First-principles data

Compound & Space group & Case & Functional & Remark & Formation energy of a close antisite pair [eV] \\
\hline
Cu$_{2}$Cr$_{3}$HfS$_{8}$ & Pmna & single Cr ↔ Hf site swap, charge: 0 & r2SCAN & - & -0.02 \\
Mg$_{6}$GaO$_{8}$ & Fm$\bar{3}$m & single Ga ↔ Mg site swap, charge: 0 & r2SCAN & - & 0.99 \\
La$_{4}$MnOSe$_{6}$ & P6$_{3}$mc & single La ↔ Mn site swap, charge: 0 & r2SCAN & - & 2.03 \\
BiTa$_{3}$O$_{9}$ & P2$_{1}$/m & single Bi ↔ Ta site swap, charge: 0 & r2SCAN & - & 3.68 \\
Ge$_{4}$TeSe$_{3}$ & R3m & single Ge ↔ Te site swap, charge: 0 & r2SCAN+rVV10 & - & 1.19 \\
Ga$_{4}$Sb$_{3}$As & P$\bar{4}$3m & single As ↔ Sb site swap, charge: 0 & r2SCAN+rVV10 & - & -0.15 \\
C$_{22}$H$_{24}$N$_{4}$NiO$_{8}$ & P$\bar{1}$ & single N ↔ O site swap, charge: 0 & r2SCAN+rVV10 & ends as another defect, in which an exchanged atom lies far from the site that it was given & 2.99 \\
PdAl & P213 & Al and Pd on each other's sites, charge: 0 & r2SCAN & - & 2.54 \\
manganese metasilicate & P2$_{1}$/c & single Mn ↔ Si site swap, charge: 0 & r2SCAN+U & - & 2.28 \\
Al$_{4}$GeS$_{4}$ & Pa$\bar{3}$ & single Al ↔ Ge site swap, charge: 0 & r2SCAN & - & 2.79 \\
FeCo$_{3}$ & Fm$\bar{3}$m & single Co ↔ Fe site swap, charge: 0 & r2SCAN & - & -0.24 \\
HfTi3N4 & Pm-3m & Hf and Ti on each other's sites, charge: 0 & r2SCAN & - & -0.21 \\
K2NiF4-type Ca2GeO4 & I4/mmm & Ca and Ge on each other's sites, charge: 0 & r2SCAN & - & 4.55 \\
Mn5SiB2 & I4/mcm & B and Si on each other's sites, charge: 0 & r2SCAN & - & 1.58 \\
antiperovskite Sr3SnO & Pm-3m & Sn and Sr on each other's sites, charge: 0 & r2SCAN+rVV10 & ends as another defect, in which an exchanged atom lies far from the site that it was given & 6.73 \\
Ti7TaC8 & Fm-3m & Ta and Ti on each other's sites, charge: 0 & r2SCAN & - & 0.05 \\
tungsten(VI) oxide & P$\bar{4}$2$_{1}$m & single O ↔ W site swap, charge: 0 & r2SCAN & ends as another defect, in which an exchanged atom lies far from the site that it was given & 9.76 \\
trititanium aluminide & Pmmn & single Al ↔ Ti site swap, charge: 0 & r2SCAN & - & 0.76 \\
CuAu-ordered GaAlN$_{2}$ & - & single Al ↔ Ga site swap, charge: 0 & r2SCAN & - & 0.00 \\
Mn$_{2}$VGa & Fm$\bar{3}$m & single Ga ↔ V site swap, charge: 0 & r2SCAN & - & 0.18 \\
Sc3MgRu2 & P4/mmm & Mg and Sc on each other's sites, charge: 0 & r2SCAN & - & 1.26 \\
hardystonite (Ca$_{2}$ZnSi$_{2}$O$_{7}$) & - & single Si ↔ Zn site swap, charge: 0 & r2SCAN & - & 1.54 \\
monoclinic Cu$_{2}$SiS$_{3}$ & - & single Cu ↔ Si site swap, charge: 0 & r2SCAN & - & 2.18 \\
kagome Fe$_{3}$Sn$_{2}$ & - & single Fe ↔ Sn site swap, charge: 0 & r2SCAN & - & 2.15 \\